gallium nitride, interstitial carbon (C_i)
functional: DFT (r2SCAN)
C–N nearest-neighbour bond length for charge +4: 1.22 Å
C–N nearest-neighbour bond length for charge +2: 1.18 Å
C–N nearest-neighbour bond length for charge +1: 1.24 Å
C–N nearest-neighbour bond length for charge -1: 1.39 Å

aluminum nitride, interstitial carbon (C_i)
functional: hybrid DFT (HSE06)
C–N nearest-neighbour bond length for charge +4: 1.35 Å
C–N nearest-neighbour bond length for charge +2: 1.17 Å
C–N nearest-neighbour bond length for charge +1: 1.23 Å
C–N nearest-neighbour bond length for charge 0: 1.32 Å
C–N nearest-neighbour bond length for charge -1: 1.41 Å
C–N nearest-neighbour bond length for charge -2: 1.53 Å